Simulation summary

Zn2InAl2, (100) film, about 10 Å thick (on the ordered crystal's own axes), with Tl for the outermost In / PBEsol / mean distance to the nearest neighbour 2.618 Å / height between the outermost atoms 8.175 Å / distance from a replaced site to the nearest atom of the rest of the film 3.171 Å
(010)-oriented Sc3As2S surface (Immm), slab thickness = 8.0 Å / r²SCAN / mean distance to the nearest neighbour 2.627 Å / distance between the film's outermost nuclei 5.660 Å / shortest distance between two atoms 2.546 Å
(111)-oriented Rb2ReCl6 surface (Fm-3m), slab thickness = 23.0 Å / HSE06 (remark: not the ground state) / mean distance to the nearest neighbour 2.628 Å / distance between the film's outermost nuclei 20.41 Å / shortest distance between two atoms 2.353 Å
(10-11)-oriented Pt2NiIn4 surface (R-3m), slab thickness = 10.9 Å / r²SCAN / mean distance to the nearest neighbour 2.629 Å / distance between the film's outermost nuclei 9.160 Å / shortest distance between two atoms 2.533 Å
1T''-VTe2, sheet, number of layers: 2 / rVV10 (remark: doubtful) / mean distance to the nearest neighbour 2.667 Å / height between the outermost atoms 10.45 Å / mean spacing of the layers 6.665 Å
(100)-oriented Sr2AlBiO6 surface (I4/m), slab thickness = 8.3 Å / HSE06 / mean distance to the nearest neighbour 2.004 Å / distance between the film's outermost nuclei 7.985 Å / shortest distance between two atoms 1.744 Å
Ag5Se (P-62m), (10-10) surface, 8.7 Å film / PBEsol / mean distance to the nearest neighbour 2.668 Å / distance between the film's outermost nuclei 7.045 Å / shortest distance between two atoms 2.504 Å
(11-20)-oriented SrMg2Zn2In2 surface (R-3m), slab thickness = 4.6 Å / r²SCAN / mean distance to the nearest neighbour 2.821 Å / distance between the film's outermost nuclei 2.787 Å / shortest distance between two atoms 2.561 Å
(0001)-oriented ScTi3In3 surface (P6_3/m), slab thickness = 11.7 Å / r²SCAN / mean distance to the nearest neighbour 2.846 Å / distance between the film's outermost nuclei 9.760 Å / shortest distance between two atoms 2.769 Å
MgZn2Te3 (Cc), (010) surface, 19.8 Å film / HSE06 / mean distance to the nearest neighbour 2.662 Å / distance between the film's outermost nuclei 18.08 Å / shortest distance between two atoms 2.587 Å
(110)-oriented HfRhCuZn surface (F-43m), slab thickness = 6.6 Å / r²SCAN / mean distance to the nearest neighbour 2.618 Å / distance between the film's outermost nuclei 4.402 Å / shortest distance between two atoms 2.566 Å
Ta3Au (P4/mmm), (110) surface, 7.1 Å film / r²SCAN / mean distance to the nearest neighbour 2.771 Å / distance between the film's outermost nuclei 4.746 Å / shortest distance between two atoms 2.726 Å